{"compound": "gas-phase reaction [WF5]2 → 2 WF5", "method": "a collision-limit estimate on r2SCAN-D4//PBE0-D3(BJ)", "remark": "not checked against measurements; a ground state's spin is unsure", "upper-limit estimate of log10(k∞ / s⁻¹) at T = 200 °C": 4.7, "upper-limit estimate of log10(k∞ / s⁻¹) at T = 300 °C": 7.4, "upper-limit estimate of log10(k∞ / s⁻¹) at T = 400 °C": 9.2}
{"compound": "amorphous SiO2 with 4.1 OH per nm²", "system": "band of the umbrella of CH3 bonded to C (mixed with the wag of CH2 bonded to C and N; 3 modes per cell) at the reacting site after the step O-H* + Hf(NEtMe)4 → O-Hf(NEtMe)3* + HNEtMe, 1.5 nm² cell", "method": "r2SCAN+rVV10", "remark": "such values missed their lab check in r2SCAN+rVV10; one small patch, and a learned potential made the glass; the product may have lower forms", "harmonic wavenumber of the lowest mode in the band [cm-1]": 1386, "upper end of the band's harmonic frequency range [cm-1]": 1402}
{"compound": "(111) surface of copper with one adatom", "system": "reaction CuCl* + PF3(g) → CuCl(PF3)* at the added Cu atom (originally bonded to 3 Cu), cell area 1.37 nm²", "method": "r2SCAN+rVV10", "remark": "not checked against measurements", "ligand uptake energy (negative = exothermic) [eV]": -1.16}
{"compound": "non-crystalline Si₃N₄ with surface concentrations [NH₂] = 4.3 nm⁻² and [NH] = 4.3 nm⁻²", "system": "etch step (*N)2SiF2 + HCl(g) → (*N)SiClF2 + *NH (HCl breaking the Si-N back bond; once the site has reacted with 1 HF), fourfold-coordinated Si, initially 1.59/1.61 Å from its F neighbors and 1.73/1.75 Å from its N neighbors, 1.73 Å bond dissociates, 1.16 nm² simulation cell", "method": "r2SCAN+rVV10", "remark": "one patch of a glass that a learned potential made; one site of one small amorphous model; the surface is metastable, as it has a lower form", "zero-point vibrational energy (ZPVE) correction to the barrier height from the adsorbed state [eV]": 0.08, "ZPE correction to ETS (referenced to the separated reactants) [eV]": 0.14, "zero-point energy term in the adsorption energy of the pre-reaction complex [eV]": 0.05}
{"compound": "slab model of the orthorhombic Pca21 ZrO₂ (001) surface (free-standing, 6 cation layers)", "system": "polar direction [001], HCl taken up on top and bottom (2 each per 27 Å² cell), faces identified by the polarization of the freshly cut slab", "method": "r2SCAN+rVV10", "remark": "not checked against measurements", "energy of the parent bulk crystal relative to the bulk monoclinic (P21/c) phase [meV per cation]": 34.8}
{"compound": "Si–Sn bond oxidation in Si(OH)₃-SnH₃ (SiGeSn cluster model) by aqueous H₂O₂", "system": "3 additional explicit waters, etchant concentration 1 mol L⁻¹, via a stepwise oxidation mechanism, not the lowest route located", "method": "PBE0-D3(BJ)/SMD//B3LYP-D4", "remark": "this method missed its lab check", "activation free energy at 25 °C (largest rise from the reactants or any earlier minimum) [kJ mol⁻¹]": 77.8}
{"compound": "single carbon solute atom on a substitutional site 5.2 Å below the (111) surface of molybdenum", "system": "C moves off-site on relaxation", "method": "rev-vdW-DF2", "remark": "this method missed its lab check on pure metals", "substitution energy E_subst with CH₄ gas minus 2 H₂ as the C source and solid Mo as the Mo sink [eV]": 3.79}
{"compound": "A-lanthanum oxide", "system": "Oᵢ, charge -1, spin 1/2, about C2h symmetry, nucleus: La with 8 O at 2.39 to 2.83 Å, 2.69 Å from the atom with the most spin, mean of 2 alike", "method": "DD-PBE0 on HSE06 geometries", "remark": "this charge is never the stable one", "∫(ρ↑ − ρ↓) dV over the atom's Voronoi cell [electrons]": -0.003}
{"compound": "hydrolysis of the Si-Si bond in Si(SiH₃)₃-SiH₃ (a cluster model of silicon) in aqueous solution", "system": "in neat water with 3 additional explicit waters, direct route without adduct formation", "method": "ωB97M-V/C-PCM//B3LYP-D4", "remark": "this method missed its lab check; the change with temperature is unreliable", "log10(k_Eyring/s⁻¹) per bond at 80 °C in pure water": -13.2, "log10(k_Eyring/s⁻¹) per bond at 160 °C in pure water": -9.7}
{"compound": "one Fe atom on free-standing pristine monolayer 1H-TaS2", "system": "at the transition state for passing through", "method": "rev-vdW-DF2", "vertical distance from the sheet midplane [Å]": 0.59, "net atomic charge of Fe from Bader analysis [e]": 0.31, "Fe magnetic moment (Hirshfeld) [Bohr magnetons]": 0.93, "total magnetization [Bohr magnetons]": 1.05, "minimum Fe–S distance [Å]": 2.20, "minimum Fe–Ta distance [Å]": 2.34}
{"compound": "dissociation step *CH₃CH → *CH₃ + *CH on the (211) facet of Rh", "method": "r2SCAN+rVV10//rev-vdW-DF2", "remark": "not checked against measurements; the slab's lower magnetic state isn't used", "reaction energy E_rxn, non-interacting separate adsorbates [eV]": -0.57}
{"compound": "third intermediate in the aqueous cleavage of the Si-Ge bond of SiF3-GeH3 (a cluster model of SiGe) by OH⁻", "system": "3 further explicit waters, etchant at 1 mol/L, associative path; at this point: with the bond broken and a new group on the center", "method": "ωB97M-V/SMD//B3LYP-D4", "charge of the central Si in Knizia's intrinsic atomic orbital scheme [e]": 2.12, "leaving Ge atom charge (IAO) [e]": -0.39, "Wiberg bond index of the newly formed Si–O bond": 0.90}